## monoclinic O2Zr, missing O atom complexed with H at an interstitial site, charge state +1, 3-fold coordinated O site, C1 symmetry
r2SCAN results
remark: the H fills the vacancy
average H–Zr bond length over 3 bonds to the defect H: 2.171 Å
net integrated spin magnetization: 0 Bohr magnetons